BaSrSiO4 [P212121] by r2SCAN+U, at the ground state's structure → estimated E<sub>C</sub> − E_5d(Ce³⁺) 1.66 eV
BAs [P63mc] by r2SCAN+rVV10 → volumetric mass density 5.24 g/cc, signed distance to the hull of all other phases (positive above) 9 meV atom⁻¹, E<sub>coh</sub> 4.79 eV/atom; vs measured: BAs (zincblende, F-43m): density = 5.22 g/cm³ (300 K)
RbSnBi [P6<sub>3</sub>mc] by r2SCAN+rVV10 → bulk modulus B<sub>0</sub> 23 GPa
L12 ZrAl<sub>3</sub> [Pm-3m] by DFT (r2SCAN) → volumetric mass density 4.19 g/cc, signed distance to the hull of all other phases (positive above) 24 meV atom⁻¹, E<sub>coh</sub> 4.62 eV/atom, electronic density of states at the Fermi level N(E<sub>F</sub>) 0.42 per eV per atom; vs measured: ZrAl3 (tetragonal, I4/mmm): density = 4.1 g/cm³
CsGaTe<sub>2</sub> [I4/mcm] by G₀W₀@r2SCAN → computed QP gap at the G0W0 level 2.25 eV
Li<sub>3</sub>CuGa<sub>2</sub>Al<sub>2</sub>Ge<sub>8</sub>N<sub>16</sub> [Pm] by DFT (r2SCAN) → volumetric mass density 5.16 g/cc, signed distance to the hull of all other phases (positive above) 28 meV atom⁻¹, E<sub>coh</sub> 4.58 eV/atom
Nb<sub>2</sub>CuZn<sub>2</sub>Al [C2/m] by DFT (r2SCAN) → net spin moment 0.0 μ_B/atom
Ca3N2 [R-3c], neutral N vacancy, N-rich by DFT (r2SCAN) → formation enthalpy 2.4 eV
MgAl<sub>2</sub>Si<sub>10</sub>O<sub>24</sub> [Cm] by hybrid DFT (HSE06) → computed smallest direct gap 6.65 eV
Fe<sub>7</sub>Ni<sub>8</sub>Ge<sub>8</sub> [F-43m] by DFT (r2SCAN) → bulk modulus B<sub>0</sub> 141 GPa
Mo8N5 [P-4m2] by DFT (r2SCAN) → volume 12 Å³ per atom
Sr<sub>4</sub>In<sub>2</sub>N [I4<sub>1</sub>/amd], neutral N-site vacancy by DFT (r2SCAN) → vacancy-induced Δμ<sub>tot</sub> 0.00 μ_B